Simulation summary

TiVInC [P-3m1] | r²SCAN+D3(BJ) | density of states within about 0.2 eV of the Fermi level: 0.532 states/eV per atom